tetragonal PdAg3(100) slab in I4/mmm, #139, 8.2 Å film by DFT (LDA) (remark: doubtful: it includes the strain energy of another functional's geometry) → γ_surf 1.44 J/m2
rhombohedral In2GaAl2As5(11-20) slab in R3m, #160, 8.3 Å film by DFT-PBEsol → mean distance to the closest neighbouring atom 2.494 Å, film thickness measured between the outermost atomic centers 7.174 Å, min. internuclear distance 2.427 Å
rhombohedral Ti2CoCuSb2 in R3m, #160 by DFT-PBEsol (remark: doubtful) → density of states within about 0.2 eV of the Fermi energy 0.890 states/eV per atom
trigonal Hf2ZrSe3Te3 in P3m1, #156 by PBE+D3(BJ) → B_0 33 GPa
rhombohedral LuAlO3 in R-3c, #167 by DFT-PBEsol → ε_∞ (isotropic average) 4.111, long-wavelength index of refraction (isotropic average) 2.027, birefringence Δn (n_e − n_o) -0.045; vs expt.: LuAlO3 (Pnma): refractive index 1.94 (single crystal, at 365 nm, Ce-activated)
TiS2, atomically thin sheet by DFT-HSE06 → ionization potential (IP) 6.02 eV
LaYTa2O8 in P2, W substituting for Ta (site 1 of 2), 1 in 4 by DFT-r2SCAN → total spin moment m_s of the cell 1 μB, largest single-site spin moment (m_max) 0.791 μB
MoFe2B4, (001) film, about 12 Å thick by DFT-r2SCAN → density of states within about 0.2 eV of the Fermi energy 0.355 states/eV per atom, spin polarisation near the Fermi level -40.43 %, largest single-site spin moment (m_max) 1.981 μB
rhombohedral InGaSSe in R3m, #160 by PET-MAD-S 1.6+D3(BJ) (machine-learned potential) (remark: without LO-TO splitting) → highest Γ-point phonon frequency 308 1/cm
orthorhombic tridymite (SiO2) in C2221, #20 by DFT-PBE → calculated E_g 5.52 eV; vs expt.: SiO2 (phase not stated): band gap 9.0 eV (indirect)
VCrP2Se8 in C2, sheet, 1 layer by SevenNet-l3i5 (machine-learned potential) (remark: doubtful: it includes the strain energy of another functional's geometry) → E_form -0.31 eV atom⁻¹
BiRuO3 in R3c, P substituting for O, 16.7% P by DFT-r2SCAN → density of states within about 0.4 eV of the Fermi energy 0.515 states/eV per atom